DFT results

LiCs2NF6 (Fm-3m) / EV93 / mean electron effective mass: 1.94 m_e
LiHfRhPb (F-43m) / revTPSS (remark: doubtful) / mean electron effective mass: 2.15 m_e
Cs2TeAt6 (I4/m), with the lattice vectors of Rb2TeAt6 / PBEsol / mean electron effective mass: 0.33 m_e
Hg2Cs2Br2I3Cl (Pm), -0.8% uniaxial strain parallel to [001] / LDA / mean electron effective mass: 0.37 m_e
HgCdBe6Se8 (F-43m) / PBEsol / mean electron effective mass: 0.15 m_e
copper aluminum telluride (CuAlTe2) (I-42d), -0.75% uniaxial strain parallel to [001] / r²SCAN / mean electron effective mass: 0.14 m_e
Ga6InP3As4 (R3m) / PBEsol / mean electron effective mass: 0.05 m_e
dibarium germanate (Ba2GeO4) (Ama2) / r²SCAN / mean electron effective mass: 0.41 m_e